DFT results

O3≡Ge• dangling bond near the GeO2/Ge(001) interface, 3.7 Å into the amorphous GeO2 from interface 2, total charge 0, reaction: Ge-H + HCl → Ge-Cl + H2 by RPBE + transition-state theory with a kT/h prefactor (remark: one path at one site in one model; an end point may not be fully relaxed; not checked against measurements) => base-10 logarithm of the reverse rate constant (s⁻¹) including zero-point energy at 125 °C -7.7, base-10 logarithm of the reverse rate constant (s⁻¹) including zero-point energy at 400 °C 1.0
near-interface Si dangling bond with two O and one Si back-bonds at SiO2 on Si(110), 1.4 Å into the amorphous SiO2 from interface 1, total charge 0, reaction: Si-F + H2O → Si-OH + HF by HISS + transition-state theory with a kT/h prefactor (remark: one path at one site in one model; a route with other bond changes is lower; the products have a lower arrangement; not checked against measurements) => base-10 logarithm of the reverse rate constant (s⁻¹) including zero-point energy at 125 °C 2.7, base-10 logarithm of the reverse rate constant (s⁻¹) including zero-point energy at 400 °C 7.1
dangling bond of O3≡Si• type near the SiO2/Si0.5Ge0.5(001) interface (Si0.5Ge0.5 strained to Si), 3.6 Å into the amorphous SiO2 from interface 2, total charge 0, reaction: Si-Cl + H2O → Si-OH + HCl by HSE06 + transition-state theory with a kT/h prefactor (remark: one path at one site in one model; not checked against measurements) => base-10 logarithm of the reverse rate constant (s⁻¹) including zero-point energy at 125 °C -5.3, base-10 logarithm of the reverse rate constant (s⁻¹) including zero-point energy at 400 °C 2.4
a Si dangling bond (backed by three O) near the interface of nitrided SiO2 on Si0.75Ge0.25(110) strained to Si, 6.1 Å into the amorphous SiO2 from interface 1, total charge 0, reaction: Si• + HF → Si-F + H by LC-ωPBE + transition-state theory with a kT/h prefactor (remark: one path at one site in one model; the released atom ends up bonded, not free; not checked against measurements) => base-10 logarithm of the reverse rate constant (s⁻¹) including zero-point energy at 125 °C -19.2, base-10 logarithm of the reverse rate constant (s⁻¹) including zero-point energy at 400 °C -5.8